| crystal | space group | system | method | minimum direct G0W0 band gap (r2SCAN starting point) [eV] | minimum direct gap minus fundamental gap from G0W0 on top of r2SCAN [eV] | lab value |
|---|---|---|---|---|---|---|
| 1T-S$_{2}$Sn | - | start: r²SCAN | G₀W₀@r²SCAN | 2.96 | 0.37 | smallest direct gap 2.88 eV (CdI2 type, single crystal, forbidden direct transitions, optical absorption) |
| monoclinic CsO$_{2}$Sb | C2/c | - | G₀W₀@r²SCAN | 4.38 | 0.01 | - |
| Li3Lu(BO3)2 | P-3 | - | G₀W₀@r²SCAN | 8.43 | 0.62 | - |
| tetragonal Ag$_{2}$BGaSe$_{4}$ | I$\bar{4}$ | - | G₀W₀@r²SCAN | 2.06 | 0.00 | - |
| hexagonal BaNb$_{2}$Se$_{6}$W | P$\bar{6}$2m | start: r²SCAN | G₀W₀@r²SCAN | 1.56 | 0.00 | - |
| monoclinic Al$_{4}$O$_{7}$Sr | C2/c | - | G₀W₀@r²SCAN | 6.96 | 0.00 | Al4O7Sr (C2/c): optical gap 5.11 eV (powder, doped with 15% Dy3+, combustion synthesis, UV absorption) |
| LiVWO6 | R3 | start: r²SCAN | G₀W₀@r²SCAN | 4.15 | 0.07 | - |
| orthorhombic N$_{5}$NbTa$_{2}$ | Cmcm | start: r²SCAN | G₀W₀@r²SCAN | 1.89 | 0.03 | - |
| orthorhombic HfO$_{4}$Ti | Cmm2 | - | G₀W₀@r²SCAN | 4.79 | 0.22 | - |
| orthorhombic LuNaO$_{6}$Ti$_{2}$ | Pmn2$_{1}$ | - | G₀W₀@r²SCAN | 4.45 | 0.06 | - |
| InZrS3Cl | P21/m | start: r²SCAN | G₀W₀@r²SCAN | 2.42 | 0.00 | - |
| tetragonal CaS$_{2}$Sn | P4/nmm | start: r²SCAN | G₀W₀@r²SCAN | 0.85 | 0.00 | - |